Computed values

* NH2/NH-terminated β-Si3N4(0001) (6.0 and 6.0 nm⁻², respectively), etch step (*N)2(*NH)SiF + HF(g) + H2O(g) → (*N)2SiF2···*NH2 + H2O(g) (HF adding across the Si-N back bond (to *NH), with H2O as the proton's relay), lateral cell area of 1.50 nm²: ωB97M-V//r²SCAN+rVV10 with a CCSD(T) cluster correction (remark: not checked against measurements) co-adsorption energy of both molecules before reaction (negative if bound) -1.20 eV, reaction energy (from the separated reactants to the separated products) 0.28 eV, reaction energy (from the separated reactants to the adsorbed products, before desorption) -0.27 eV, desorption energy of the gaseous product 0.55 eV
* baddeleyite-type HfO2, Ba(Hf)–F(O) pair, on O bonded to 3 Hf at 2.08 Å on average, magnetization 1 μB per cell at charge 0 and 0 μB per cell at charge -1: r²SCAN (remark: one charge is never the lowest (negative U); from an extrapolated curve; such values missed their lab check) relaxation energy (charge 0, from the geometry of charge -1) 0.91 eV, Huang Rhys factor (charge 0, from the geometry of charge -1) 39
* diffusion of the interstitial N along the coincidence interface of RuAl(110) with Ti-terminated TiN(111), 13:21 lattice match, 11.3° rotation, strains of 1.7% and -1.2% in TiN: GGA-PBEsol (remark: the same calculation in r2SCAN missed its lab check; an idealized interface) segregation energy from the same defect in bulk RuAl (negative if bound) -2.33 eV
* Ge(111) with one H bonded to every outermost Ge atom, etch step (*Ge)GeF3 + F(g) → *Ge• + GeF4(g) (F• breaking the last Ge-Ge back bond), lateral cell area of 1.25 nm²: rev-vdW-DF2//r²SCAN+rVV10 (remark: not checked against measurements; its electronic state is in doubt) reaction energy (from the separated reactants to the separated products) -2.80 eV